Simulation summary

When monoclinic As2O2Cl6 (No. 14) is calculated with r²SCAN+rVV10, the Bader volume averaged over As sites is 9.3 Å3, the Bader volume averaged over O sites is 14.9 Å3 and the Bader volume averaged over Cl sites is 30.2 Å3. We ran r²SCAN+rVV10 on CsAuCmTe3 (Cmcm) and found that its Bader volume averaged over Cs sites is 38.1 Å3, its Bader volume averaged over Au sites is 26.3 Å3, its mean Bader volume per curium atom is 20.9 Å3 and its Bader volume averaged over Te sites is 42.2 Å3. We ran r²SCAN+rVV10 on orthorhombic C10H10AgBF4N4S (No. 18) and found that its Bader volume averaged over F sites is 16.5 Å3. When monoclinic LiSn(CO3)(PO4) (No. 11) is calculated with DFT (r2SCAN), the Bader volume averaged over Li sites is 3.6 Å3, the Bader volume averaged over Sn sites is 10.0 Å3, the Bader volume averaged over C sites is 3.4 Å3, the Bader volume averaged over P sites is 2.7 Å3 and the Bader volume averaged over O sites is 16.8 Å3.